At the r²SCAN level, Li4CaMgSi2 (space group R3m) (-2% biaxial strain in the (0001) plane) shows a density of states within about 0.2 eV of the Fermi level of 0.151 states/eV per atom.

At the r²SCAN level, hexagonal NiSe (space group P6_3/mmc) shows a density of states within about 0.2 eV of the Fermi level of 0.629 states/eV per atom.

At the rSCAN level, D023-ZrGa3 shows a density of states within about 0.2 eV of the Fermi level of 0.216 states/eV per atom.

At the GGA-PBE level, TaSiC2 (space group R3m) (-0.8% uniaxial strain along [1-100]) shows a density of states within about 0.2 eV of the Fermi level of 0.395 states/eV per atom, a mean Fermi velocity of 3.601 10⁵ m/s, an energy relative to the unstrained cell of 0.962 meV/atom and a uniaxial stress, positive in tension of -2.669 GPa.